1. gold antimonide AuSb in Fm-3m: DFT-r2SCAN reflectivity at 450 nm 82 %, reflectivity at 550 nm 73 %, reflectivity at 633 nm 79 %, reflectivity at 650 nm 79 %
2. intermetallic Hf2Mn3Fe in R-3m: DFT-r2SCAN E_form -0.1 eV per atom